[DFT (r2SCAN)] ZrSi₂/AlSb (110) Schottky junction: interfacial energy σ = 0.842 J/m²
[DFT (r2SCAN)] Cd on GaSb(110): interfacial energy σ = 0.438 J/m²
[DFT (r2SCAN)] Ru₂Si/InP (001) Schottky junction: interfacial energy σ = 0.589 J/m²
[DFT (r2SCAN)] Ta/CdS (0001̄) Schottky junction: interfacial energy σ = -0.410 J/m²
[DFT (r2SCAN)] Tm on ZnSe(110): interfacial energy σ = -3.63 J/m²
[DFT (r2SCAN)] Mg on Ge(001): interfacial energy σ = 0.160 J/m²
[DFT (r2SCAN)] RhGe/Ge (111) Schottky junction: interfacial energy σ = 0.748 J/m²
[DFT (r2SCAN)] TaSi₂/InP (001) Schottky junction: interfacial energy σ = 1.41 J/m²
[DFT (r2SCAN)] Hf/SiGe (110) Schottky junction: interfacial energy σ = -0.629 J/m²
[DFT (r2SCAN)] Re on Si(001): interfacial energy σ = 0.995 J/m²
[DFT (r2SCAN)] VSi2 on Si(111): interfacial energy σ = 1.92 J/m²
[DFT (r2SCAN)] PtSi/GaAs (110) Schottky junction: interfacial energy σ = 0.818 J/m²
[DFT (r2SCAN)] YSi/Ge (111) Schottky junction: interfacial energy σ = 0.239 J/m²
[DFT (r2SCAN)] WSi₂/In₂AsP (110) Schottky junction: interfacial energy σ = 1.98 J/m²
[DFT (r2SCAN)] NiSi/BeTe (110) Schottky junction: interfacial energy σ = 1.53 J/m²
[DFT (r2SCAN)] IrSi/Ge (111) Schottky junction: interfacial energy σ = 1.12 J/m²
[DFT (r2SCAN)] Ti/CdSe (0001) Schottky junction: interfacial energy σ = -0.971 J/m²
[DFT (r2SCAN)] Ta on AlGaAs2(001): interfacial energy σ = 0.748 J/m²
[DFT (r2SCAN)] Ga/InAs (001) Schottky junction: interfacial energy σ = 0.356 J/m²
[DFT (r2SCAN)] HfSi/Si (110) Schottky junction: interfacial energy σ = 1.43 J/m²
[DFT (r2SCAN)] W/CdSe (0001̄) Schottky junction: interfacial energy σ = 1.75 J/m²
[DFT (r2SCAN)] RhGe/ZnS (001) Schottky junction: interfacial energy σ = 1.33 J/m²
[DFT (r2SCAN)] V on In2AsP(110): interfacial energy σ = -0.0600 J/m²
[DFT (r2SCAN)] TiC on InGaP2(110): interfacial energy σ = 0.539 J/m²